First-principles data

compound  symmetry  case  functional  remark  result
K₃P₆N₁₁  P4₁32  Cu interstitial (Cuᵢ)  r²SCAN with HSE06 band edges  -  transition level above valence band (+1/-1) 3.69 eV; transition level below conduction band (+1/-1) 1.71 eV
BaFeF6  I4/mmm  -  r²SCAN + spin-orbit coupling  -  orbital moments (spins along c, Fe) 0.016 μB; orbital moments (spins along a, Fe) -0.004 μB
Ca₅Sb₂P  Pnma  -  r²SCAN+rVV10  -  formation energy -1.26 eV per atom
AlNbO₄(110) deposited on Bi₂Sn₂O₇(110)  -  -  r²SCAN+rVV10 with HSE06 band edges  -  conduction offset (film less substrate) 1.45 eV
Sn₆Ir₄La  I-42m  recoil-free γ-ray resonance absorption by iridium-193  r2SCAN meta-GGA  -  quadrupole splitting (Ir) -1.13 mm/s; field gradient Vzz (Ir) -7.00 ×10²¹ V/m²; field gradient's asymmetry (Ir) 0.56
PuHgTlBr₆  P-31c  -  r²SCAN+U  -  field gradient Vzz (Hg) 0.82 ×10²¹ V/m²; field gradient's asymmetry (Hg) 0.44; quadrupole coupling size (Hg) 7.71 MHz; highest NQR line (Hg) 3.98 MHz
film of NbAs(001) on PbTe(100)  -  -  r²SCAN+rVV10  this method failed a lab check: work of separation  work of separation 0.46 J/m²
C₁₂H₄₄Cl₂MnN₈O₁₀  P-1  -  r²SCAN + spin-orbit coupling  -  magnetic anisotropy energy 0.0017 meV per magnetic atom
Mg₅Te₄Se  P3m1  free carriers (electrons)  r²SCAN + spin-orbit coupling  -  Seebeck coefficient at 600 K (doping 1e+18 per cm³) -406 μV/K; Seebeck coefficient at 600 K (doping 1e+19 per cm³) -209 μV/K; Seebeck coefficient at 600 K (doping 1e+20 per cm³) -45 μV/K
DyS₂  P4/nmm  -  r2SCAN meta-GGA  -  daylight through a 10 nm film 70 %
Ca3Mo2Si3O12  Ia-3d  at 300 K  r²SCAN+U  -  frequency below which heat is carried in 100 nm grains (50%) 96 cm-1; frequency below which heat is carried in 100 nm grains (90%) 239 cm-1
Y₂Si₂O₇  P2₁/m  vanadium-on-Y substitution  r²SCAN with HSE06 band edges  further charges may be stable  zero phonon line (hole capture at charge -1) 4.31 eV; relaxation energy (hole capture at charge -1) 1.19 eV; mean phonon energy (hole capture at charge -1) 70 meV; lower bound on the Huang Rhys factor (hole capture at charge -1) 16.9; classical barrier to nonradiative capture (hole capture at charge -1) 2.05 eV; emission peak if radiative (hole capture at charge -1) 3.12 eV
fergusonite LaNbO4  C2/c  La on Nb's site, in the growth that favours it most  r²SCAN with HSE06 band edges  -  formation energy with Fermi level in mid gap 0.53 eV
TeSe₂O₆  P2₁/c  -  r²SCAN + spin-orbit coupling  -  undoped Seebeck coefficient with scattering by density of states (900 K) -261 μV/K
Cu₃Au(111)/rutile-structured TiO₂(100)  -  -  r²SCAN+rVV10  this method failed a lab check: a work of adhesion's change between two substrates  work of separation 0.82 J/m²; work of adhesion (at most twice the metal's surface energy) 0.82 J/m²; contact angle 120 degrees
CrBaN₃  Cmcm  -  r²SCAN + spin-orbit coupling  -  magnetic anisotropy constant 0.045 MJ/m³; magnetic anisotropy energy 0.022 meV per magnetic atom
SnCu₂Se₂S  Cmc2₁  -  r2SCAN meta-GGA  -  rms displacement along one axis at 0 K (Cu) 0.054 Å; rms displacement along one axis at 0 K (Sn) 0.040 Å; rms displacement along one axis at 0 K (Se) 0.044 Å; rms displacement along one axis at 0 K (S) 0.052 Å
YBiO3  R3c  Fe on Y's site, in the growth that favours it most  r²SCAN with HSE06 band edges  further charges may be stable  formation energy with Fermi level at valence band top (charge +3) -1.57 eV; formation energy with Fermi level at valence band top (charge +2) -1.68 eV; formation energy with Fermi level at valence band top (charge +1) -0.51 eV; formation energy with Fermi level at valence band top (charge 0) 0.64 eV
Mn₂WB  Cmcm  -  r²SCAN + spin-orbit coupling  -  magnetic anisotropy constant 4.22 MJ/m³; magnetic anisotropy energy 0.57 meV per magnetic atom
Cm B4C(010) on Pnma SnSe(100)  -  -  r²SCAN+rVV10  -  work of separation 2.05 J/m²; interface dipole 0.80 eV
AuLaSb₂  P4/nmm  free carriers (electrons)  HSE06 + spin-orbit coupling  -  Seebeck coefficient at 300 K (doping 1e+18 per cm³) -12 μV/K; Seebeck coefficient at 300 K (doping 1e+19 per cm³) -12 μV/K; Seebeck coefficient at 300 K (doping 1e+20 per cm³) -10 μV/K
RhBaKO₃  C2/m  -  r²SCAN + spin-orbit coupling  -  magnetic anisotropy constant 1.67 MJ/m³; magnetic anisotropy energy 1.1 meV per magnetic atom
LaGd2Mg3Pd2Au  Amm2  197Au Mössbauer spectrum  r2SCAN meta-GGA  -  quadrupole splitting (Au) 0.77 mm/s; field gradient Vzz (Au) 7.17 ×10²¹ V/m²; field gradient's asymmetry (Au) 0.19
Ni4Rh4Pt  I4/mmm  -  r2SCAN meta-GGA  -  field gradient Vzz (Pt) 6.94 ×10²¹ V/m²; field gradient's asymmetry (Pt) 0.00
In₈ZnCa₂  P4/mmm  -  r2SCAN meta-GGA  -  energy above hull 42 meV/atom
AlScCO  P6₃mc  N-on-O substitution (N_{O}), in the growth that favours it most  r²SCAN with HSE06 band edges  -  formation energy with Fermi level in mid gap 0.90 eV
Ag(111)/1L-BiOI  -  -  r²SCAN+rVV10 with HSE06 band edges  this method failed a lab check: a barrier's change between two contacts, against spectra  electron barrier -0.665 eV
Na3Pu2SbSe6  C2/m  -  HSE06 hybrid DFT  -  calculated band gap 2.31 eV
Rb6OBr3  R-3c  -  r²SCAN+rVV10  -  nearest neighbours (Rb–O) 2.71 Å; nearest neighbours (Rb–Br) 3.48 Å
K₂GeI₆O₁₈  R-3  Al-on-Ge substitution (Al_{Ge}), in equilibrium with the phases into which the crystal would decompose  r²SCAN with HSE06 band edges  -  formation energy with Fermi level at valence band top (charge 0) 0.70 eV; formation energy with Fermi level at valence band top (charge -1) 1.54 eV
NpCr₃Na₄S₈  R-3m  -  r²SCAN shifted to the HSE06 gap  -  refractive index at 589 nm 1.90
VSe2  C2/m  -  r²SCAN + spin-orbit coupling  -  orbital moments (spins along b, Se) 0.009 μB; orbital moments (spins along [1 0 0.09], V) -0.015 μB; orbital moments (spins along [1 0 0.09], Se) 0.008 μB